DFT results

When WS2 (P63/mmc) (2H polytype, in shear on (0001) along [1-100], other stresses relaxed) is calculated with r2SCAN+rVV10 (remark: on a k-mesh that may miss the band edges), the computed bandgap under a shear strain of 0% is 1.15 eV, the computed bandgap under a shear strain of 1.4% is 1.15 eV, the computed bandgap under a shear strain of 2.4% is 1.16 eV, the computed bandgap under a shear strain of 3% is 1.16 eV, the computed bandgap under a shear strain of 3.5% is 1.16 eV and the computed bandgap under a shear strain of 4.4% is 1.17 eV. We ran r2SCAN on CdS (cadmium sulfide) (P6_3mc, no. 186) (wurtzite, uniaxial tension along [10-10], all other stress components relaxed) (remark: on a k-mesh that may miss the band edges) and found that its computed band gap at 12.5% tensile strain is 1.18 eV, its computed band gap at 15% tensile strain is 1.08 eV, its computed band gap at 17.5% tensile strain is 0.99 eV, its computed band gap at 19.4% tensile strain is 0.95 eV, its computed band gap at 20% tensile strain is 0.93 eV and its computed band gap at 20.3% tensile strain is 0.93 eV.